Simulation summary

According to r2SCAN+rVV10, Mo₂ReS₆ (P3m1) (at 1 GPa) has a density of states N(E) averaged over approximately E$_{F}$ ± 0.2 eV of 0.268 states/eV per atom and a spin polarization near the Fermi level of 61.64 %.

According to r2SCAN, TaMoSe$_{4}$ (P$\bar{6}$m2) (+3% biaxial strain in the (0001) plane, other dimensions held) has a density of states N(E) averaged over approximately E$_{F}$ ± 0.2 eV of 0.415 states/eV per atom.

At the PBE level, CuZr (Pm$\bar{3}$m) (-1.5% biaxial strain in the (111) plane) shows a density of states N(E) averaged over approximately E$_{F}$ ± 0.2 eV of 1.400 states/eV per atom, an average band velocity magnitude at E$_{F}$ of 2.882 10⁵ m/s, an E(ε) − E(0) of 4.788 meV per atom and an average in-plane normal stress (+ tensile, − compressive) of -2.754 GPa.

According to PBEsol, W$_{5}$Co$_{3}$Pt$_{2}$ (P4/mmm) has a density of states N(E) averaged over approximately E$_{F}$ ± 0.2 eV of 0.663 states/eV per atom.

At the PBEsol level, LiPt$_{6}$Pd (P4/mmm) (-2% uniaxial strain along [001]) shows a density of states N(E) averaged over approximately E$_{F}$ ± 0.2 eV of 1.000 states/eV per atom, an E(ε) − E(0) of 3.080 meV per atom and a longitudinal stress in uniaxial tension (+) or compression (−) of -3.629 GPa.

According to r2SCAN, Pd$_{2}$IrNiGe$_{2}$ (P$\bar{6}$m2) has a density of states N(E) averaged over approximately E$_{F}$ ± 0.2 eV of 0.464 states/eV per atom.

According to PW91, AlAgO3 (Pm-3m) has a density of states N(E) averaged over approximately E$_{F}$ ± 0.2 eV of 0.240 states/eV per atom.

According to PBEsol, Hf$_{5}$Al$_{2}$C$_{3}$ (R$\bar{3}$m) (on the lattice of Ti5Al2C3) has a density of states N(E) averaged over approximately E$_{F}$ ± 0.2 eV of 0.307 states/eV per atom.

At the LAK level, AuO$_{2}$ (Fmmm) (-1.5% biaxial strain in the (001) plane) shows a density of states N(E) averaged over approximately E$_{F}$ ± 0.2 eV of 0.756 states/eV per atom and an average band velocity magnitude at E$_{F}$ of 2.519 10⁵ m/s.

According to PBE, tetrataenite (NiFe) (at 1.5 GPa) has a density of states N(E) averaged over approximately E$_{F}$ ± 0.2 eV of 0.629 states/eV per atom, an average band velocity magnitude at E$_{F}$ of 4.611 10⁵ m/s, a spin polarization near the Fermi level of -43.29 % and a largest local spin magnetic moment μ$_{spin}$ of 2.638 μB. Experimentally, Fe0.5Ni0.5 (alloy, Fm-3m) at ambient pressure has an ordered moment of 2.54 μB (single crystal, for Fe, 300 K, disordered, neutron scattering).

At the LDA level, NiAs-type CrTe (P6$_{3}$/mmc) shows a density of states N(E) averaged over approximately E$_{F}$ ± 0.2 eV of 0.711 states/eV per atom, an average band velocity magnitude at E$_{F}$ of 3.681 10⁵ m/s, a spin polarization near the Fermi level of 44.64 % and a largest local spin magnetic moment μ$_{spin}$ of 3.623 μB. As measured, CrTe (P63/mmc) has an ordered moment of 2.45 μB (NiAs type, for Cr).

At the LDA level, AgO (P4$_{2}$/mmc) (-0.8% biaxial strain in the (001) plane) shows a density of states N(E) averaged over approximately E$_{F}$ ± 0.2 eV of 0.452 states/eV per atom and an average band velocity magnitude at E$_{F}$ of 3.514 10⁵ m/s.